First-principles data

a-InGaZnO4 cooled at a rate of 3 × 10¹² K/s, O atom (bonded to 3 In and 1 Ga; 3.32 Å from the defect) at an O vacancy (charge +2; the missing O was bonded to 3 In; nearest metals In at 1.9 Å, In at 2.3 Å, In at 2.3 Å, Ga at 3.0 Å and Ga at 3.5 Å) / r²SCAN (remark: such values missed their lab check; a learned potential made the glass) / oxygen-17 quadrupolar coupling C_Q 2.63 MHz / asymmetry parameter η of the electric field gradient tensor 0.27
hydroxylated monoclinic HfO2(-111), with 2.3 terminal OH and 2.3 bridging OH per nm², O atom (bonded to H and C; donating an H bond to O) of intact adsorbed EtCOOH, coverage 0.76 per nm² / HSE06 ΔSCF on r2SCAN+rVV10 geometries (remark: its lab check passed, but had no case like this; at best metastable, as a reacted form is lower) / O 1s binding energy (referenced to the vacuum level of the adsorbate-free surface, calibrated to one measured line) 538.19 eV / O 1s CLS relative to the substrate component 2.99 eV
α-quartz silicon(IV) oxide, C-Cu pair (C_Si–Cu_i), defect charge 0, electron spin 1/2, point symmetry ~C2 / r2SCAN on HSE06 geometries / spin population summed over all C atoms 0.20 electrons / spin population summed over all Cu atoms 0.55 electrons / spin population summed over all O atoms 0.24 electrons / spin population summed over all Si atoms 0.01 electrons
a single Ru adatom at an A step (with a square microfacet), with In in every third site of its edge, of Ru(0001) / RPBE (remark: the same calculation in r2SCAN+rVV10 missed its lab check on metal adatoms; the adatom is metastable, as it's lower once it enters or rearranges the surface; the added element's arrangement is assumed) / E_ads at the step foot (vs. free atom, negative = bound) -5.705 eV
Si(100)-(2×1), with one OH and one H on each dimer, and every OH on the same side of the row, C atom (in a molecule with no bond to the surface; bonded to 3 H and C; one of 2 alike) of intact adsorbed iPrOH, coverage 0.85 per nm² / HSE06 ΔSCF on r2SCAN+rVV10 geometries / C 1s binding energy (referenced to the vacuum level of the adsorbate-free surface, calibrated to one measured line) 289.39 eV
reaction RhO(Cp)* → RhO* + (Cp)* on Rh(211) / harmonic transition-state theory on rev-vdW-DF2 (remark: this method missed its lab check on barriers; the saddle has no imaginary mode on a rigid slab) / common logarithm of the rate constant of the back reaction in s⁻¹ per site, at 300 °C and unit coverages 9.9
O solute in an interstitial site of the asymmetric Σ17 (61.9°) (1 -5 5)/(-7 -1 1) grain boundary of bcc Mo, site at rank 19 of 60 in descending stability according to a machine-learned interatomic potential, solute atoms per area 0.71 nm⁻² / r²SCAN (remark: not checked against measurements) / E_seg relative to the most stable site in bulk Mo (negative if bound) -1.65 eV